Crystal & Space group & Case & Theory & Remark & Result \\
\hline
(111)-oriented fcc Au surface & - & 7.1 Å film & revPBE & doubtful & density of states within about 0.2 eV of the Fermi level 0.310 states/eV per atom \\
(100)-oriented tetragonal Si2 Zr3 surface & P4/mbm & 7.1 Å film & DFT-LDA & - & density of states within about 0.2 eV of the Fermi level 1.131 states/eV per atom \\
CoNiSi4 & R-3m & - & DFT (PBEsol) & - & density of states within about 0.2 eV of the Fermi level 0.178 states/eV per atom \\
(111)-oriented L12 MnPt$_{3}$ surface & - & 11.3 Å film & LDA (VWN) & - & density of states within about 0.2 eV of the Fermi level 0.990 states/eV per atom; spin polarisation near the Fermi level 7.80 %; largest spin moment on one atom 3.934 μB \\
(11$\bar{2}$0)-oriented hexagonal Au1 Zn1 surface & P6$_{3}$/mmc & 8.1 Å film & DFT (PBE) & - & density of states within about 0.2 eV of the Fermi level 0.265 states/eV per atom \\
tetragonal Cu1 Os1 Zr2 & P4/mmm & - & WC & - & density of states within about 0.2 eV of the Fermi level 0.805 states/eV per atom; mean Fermi velocity 3.254 10⁵ m/s \\
monoclinic Mo1 P4 & C2/c & - & DFT-LDA & - & density of states within about 0.2 eV of the Fermi level 0.096 states/eV per atom \\
Al2 Mg1 & - & (0001) thin film, about 7 Å thick ({111} on the underlying cubic axes), with Tl for the outermost Al & rSCAN & - & density of states within about 0.2 eV of the Fermi level 0.396 states/eV per atom \\